| Crystal | System | Functional | Remark | Energy of the equally strained parent crystal relative to the unstrained bulk monoclinic (P21/c) phase [meV per cation] |
|---|---|---|---|---|
| unsupported (011) nanosheet comprising 8 cationic layers of orthorhombic Pca21-Hf0.5Zr0.5O2 | polar axis c, Hf and Zr in alternate planes, at -3% biaxial strain, bare, faces named by its polarization as cut | HSE06 on r²SCAN+rVV10 geometries | not checked against measurements | 141.5 |